Calculated properties

Task: estimate the DFT-r2SCAN result for the Sr21Nd6O26 (0 0 1) surface [I4/mmm, #139].
Answer: surface energy σ 0.44 J m-2

Q: What does DFT-PBEsol give for ZrSnO4 [Cmmm, #65]?
A: The theoretical E_g (direct) is 2.15 eV and the theoretical band gap with SOC is 2.16 eV.

Q: What does r²SCAN+U give for Pr2Cu2O5 [Pbam, #55] (remark: 4f moments left out)?
A: The largest atom-resolved magnetic moment is 0.60 Bohr magnetons, the saturation magnetization is 0.00 T and the magnetic energy difference ΔE = E_other − E_FM (lowest-energy other order) is -130 meV per magnetic atom.

Q: What does DFT-r2SCAN give for LiMgAsS4 [I-4]?
A: The reflectivity at 58.4 nm (TDDFT) is 5.9 %, the reflectivity at 30.4 nm (TDDFT) is 0.10 %, the attenuation length at a wavelength of 58.4 nm from time-dependent DFT is 22.6 nm, the attenuation length at a wavelength of 30.4 nm from time-dependent DFT is 336.6 nm and the attenuation length at λ = 30.4 nm normalized to its value at λ = 58.4 nm is 14.9.

Task: estimate the AMSET without the carriers' screening of phonons (r²SCAN's bands fitted to HSE06's, with spin-orbit coupling) result for MgHg2CdSe4 [I-42m, #121].
Answer: μ_e (AMSET, 600 K) 124 cm2/V·s, n-type PF_max at 600 K calculated with AMSET 2.8 μW/(cm K²), n-type Seebeck coefficient S (10¹⁹ cm⁻³, 600 K, AMSET) -130 μV/K, maximum n-type thermoelectric figure of merit at 600 K for an assumed κ_L 0.14, electron mobility μ_e at 600 K along the second-highest-mobility axis (AMSET) 126 cm2/V·s and polar optical phonon scattering rate of electrons in the pure crystal at 600 K 117.2 per ps

Task: estimate the DFT-r2SCAN result for Y3InN4 [Pm-3m, #221].
Answer: E_form -1.42 eV per atom

Task: estimate the DFT-r2SCAN result for CsRbPbSi [I41/a].
Answer: V/N 41.1 Å³ per atom

Q: What does DFT-HSE06 give for Mg4P6N12Te [I-43m, #217]?
A: The theoretical E_g (direct) is 6.11 eV.

Q: What does isotropic Eliashberg theory in r²SCAN give for Sc5ZrN4 [C2/m, #12]?
A: The r2SCAN superconducting transition temperature from isotropic Eliashberg theory including any spin-orbit correction is 0.0 K.

Task: estimate the DFT-r2SCAN result for La2IrTe [R-3m, #166].
Answer: V/N 30.4 Å³ per atom

Q: What does r²SCAN, from the optical spectrum give for Mg3Sc4O8 [R-3m] (wavelength: 633, thickness: 10)?
A: The Drude plasma energy ħω_p is 2.45 eV.

Task: estimate the r²SCAN, from the Fermi surface result for Cs2LiCu5Se6 [P42/nnm, #134].
Answer: average plasma frequency ω_p 2.05 eV

Q: What does DFT-r2SCAN give for Zn2SnSiN4 [Pc, #7]?
A: The shear modulus G is 92 GPa and the Young modulus is 236 GPa.

Q: What does r²SCAN+D4 give for Y5N3F4 [C2/m, #12]?
A: The theoretical band gap is 0.00 eV.

Task: estimate the DFT-r2SCAN result for TaCuSi [P-62m, #189].
Answer: V/N 13.9 Å³ per atom

Task: estimate the DFT-r2SCAN result for CoSc6AlO12 [R-3, #148] (temperature: 300).
Answer: lattice contribution to the thermal conductivity at 300 K, maximized over direction (Boltzmann equation, r2SCAN functional) 19.21 W m⁻¹ K⁻¹, isotope-pure κ_ph at T = 300 K, averaged over directions (BTE, r2SCAN) 18.28 W m⁻¹ K⁻¹, Γ_4ph/Γ_total of heat-carrying phonons at 300 K (r2SCAN, BTE) 2.2 %, κ-weighted median phonon MFP (r2SCAN, BTE, 300 K) 64.1 nm, lattice thermal conductivity along the a axis at 300 K from the Boltzmann transport equation with r2SCAN 19.21 W m⁻¹ K⁻¹ and b-axis lattice thermal conductivity at 300 K from the Boltzmann transport equation with r2SCAN 19.21 W m⁻¹ K⁻¹

Q: What does DFT-r2SCAN give for the RaPbF6 (01-12) surface [R-3, #148]?
A: The surface energy σ is 0.38 J m-2.

Q: What does DD-r²SCANH with spin-orbit coupling give for SbOCl2 [Fddd, #70]?
A: The theoretical band gap is 2.58 eV.

Task: estimate the DFT-r2SCAN result for Ta3VMo2Si12 [C222].
Answer: density ρ 7.54 g/cm^3, E_compound − E_competing phases 28 meV/atom, cohesive energy (E_coh) 5.74 eV per atom and density of states at the Fermi energy 0.37 per eV per atom

Task: estimate the DFT-r2SCAN result for Sc2GaGeO2 [P-4m2] (spin-orbit: if heavy).
Answer: r2SCAN resistivity of a square wire of width 8 nm at 300 K, including any spin-orbit correction 24.3 μΩ-cm

Q: What does r²SCAN+rVV10 give for the (10-10) surface of Pd2Hg [P-3m1]?
A: The surface energy σ is 1.15 J m-2.

Q: What does DFT (LDA) give for PdBe2 [Fd-3m, #227]?
A: The theoretical band gap is 0.00 eV.

Q: What does r²SCAN+U give for K2MnV2O7 [P-421m, #113]?
A: The density ρ is 2.81 g/cm^3 and the E_compound − E_competing phases is -13 meV/atom.

Task: estimate the r²SCAN+rVV10 result for Bi2MoTe2 [Pmm2, #25].
Answer: E_form -0.12 eV per atom

When Cs2Cd3Te4 (phase not stated) is measured, the density is 5.54 g/cm³.
Task: estimate the r²SCAN+rVV10 result for Cs2Cd3Te4 [Ibam].
Answer: density ρ 5.40 g/cm^3, E_compound − E_competing phases -34 meV/atom and cohesive energy (E_coh) 2.59 eV per atom

Q: What does DFT-r2SCAN give for Mg2Rh3Si [R-3m]?
A: The K_0 is 158 GPa.

Q: What does DFT-r2SCAN give for the (201) surface of TlPb2InSe4 [Cmmm]?
A: The ionisation energy is 4.83 eV.

Q: What does Boltzmann equation in r²SCAN+U give for FeGeO3F [Amm2, #38] (temperature: 300, grain: 20) (remark: without scattering by spins)?
A: The Tr(κ_ph)/3 at 300 K from the phonon Boltzmann equation at the r2SCAN+U level is 11.66 W m⁻¹ K⁻¹, the smallest principal value of the lattice thermal conductivity tensor at 300 K from the Boltzmann transport equation with r²SCAN+U is 5.35 W m⁻¹ K⁻¹, the lattice thermal conductivity anisotropy κ_max/κ_min at 300 K (r2SCAN+U, BTE) is 3.27 and the κ_l,avg at T = 300 K and grain size d = 20 nm from r²SCAN+U is 6.0 W m⁻¹ K⁻¹.

Task: estimate the DFT-HSE06 result for CuVF4 [P21/c, #14].
Answer: theoretical E_g (direct) 0.23 eV

Q: What does DFT-r2SCAN give for the (01-11) surface of SrMgZnSb2 [P3m1]?
A: The surface energy σ is 0.38 J m-2.

Q: What does a thermal average over PBEsol's bands (fitted to HSE06's) give for Sr4SnO6 [R-3c, #167]?
A: The n-type conductivity effective mass from HSE06 bands is 0.369 m_0.

Q: What does r²SCAN+rVV10 give for In6Ga4Te25 [P4/m, #83]?
A: The density ρ is 5.94 g/cm^3, the E_compound − E_competing phases is 1 meV/atom and the cohesive energy (E_coh) is 2.89 eV per atom.